Task: estimate the r2SCAN+rVV10 with HSE06 band edges result for R-3m SrCN2(01-12) on Pmc21 ScAlN2(110) [wurtzite (10-10)].
Answer: valence band lineup (SrCN2 measured from ScAlN2) -0.73 eV and conduction band lineup (SrCN2 measured from ScAlN2) -0.53 eV

Task: estimate the DFT (r2SCAN) result for HfSi2 on a Si(111) substrate, with Se segregated at the interface.
Answer: interface energy 0.96 J m-2

Task: estimate the r2SCAN+rVV10 result for the Cu(001)–ZrO2(210) (polar orthorhombic hafnia type) interface.
Answer: interfacial separation 1.78 angstrom

Task: estimate the r2SCAN+rVV10 result for Ni(001) on MgTiO3(0001) (ilmenite structure) (remark: this method failed a lab check: a work of adhesion's change between two substrates).
Answer: work of separation (WoS) 1.00 J m-2, work of adhesion Wad (at most 2γ_metal) 1.00 J m-2 and contact angle θ 131 deg

Q: What does r2SCAN+rVV10 with HSE06 band edges give for a film of MoSe2(0001) on Cu2O(111)?
A: The valence band lineup (MoSe2 measured from Cu2O) is -0.09 eV and the conduction band lineup (MoSe2 measured from Cu2O) is -0.65 eV.

Q: What does r2SCAN+rVV10 with HSE06 band edges give for a film of TeO2(100) on orthorhombic BiVO4(010)?
A: The valence band lineup (TeO2 measured from BiVO4) is 0.91 eV and the conduction band lineup (TeO2 measured from BiVO4) is 1.48 eV.

Q: What does r2SCAN+rVV10 give for Nb(100) deposited on ZnGeN2(010) (remark: this method failed a lab check: work of separation)?
A: The work of interfacial separation is 3.28 J m-2.

Q: What does DFT (r2SCAN) give for YGe on Si(110)?
A: The interface energy is -0.15 J m-2.

Q: What does r2SCAN+rVV10 with HSE06 band edges give for a film of ZnSe(100) on SiO2(110) [I-42d]?
A: The valence band lineup (ZnSe measured from SiO2) is 3.00 eV and the conduction band lineup (ZnSe measured from SiO2) is -2.49 eV.

Q: What does r2SCAN with HSE06 band edges give for PdTe on an AlN(0001) substrate (remark: this method failed its lab check)?
A: The n-type barrier height is 2.28 eV and the p-type barrier height is 3.33 eV.

Task: estimate the a dielectric-dependent hybrid + SOC result for the KNbO3/LaAl0.25Sc0.75O3 heterojunction, pseudomorphic on SrHfO3(001) (remark: this method failed a lab check: barrier for electrons).
Answer: conduction band lineup (LaAl0.25Sc0.75O3 measured from KNbO3) 3.174 eV

Q: What does DFT (r2SCAN) give for PtGa2 on 4H-SiC(0001)?
A: The interface energy is 1.68 J m-2.

Q: What does r2SCAN+rVV10 give for TiSi2(010) [Cmcm] deposited on V(110)?
A: The work of interfacial separation is 5.52 J m-2, the minimum atom–atom distance between film and substrate is 2.47 angstrom and the work function difference (TiSi2 minus V) is 0.28 eV.

Task: estimate the r2SCAN+rVV10 result for Fe(111) deposited on ZrTe2(0001).
Answer: work of interfacial separation 2.12 J m-2, minimum atom–atom distance between film and substrate 2.54 angstrom and work function difference (Fe minus ZrTe2) -1.18 eV

Task: estimate the DFT (r2SCAN) result for TaS2 on a GaN(0001) substrate.
Answer: interface energy 0.85 J m-2

Q: What does r2SCAN with HSE06 band edges give for Pd3B on a Si(001) substrate (remark: this method failed its lab check)?
A: The n-type barrier height is 0.53 eV and the p-type barrier height is 0.59 eV.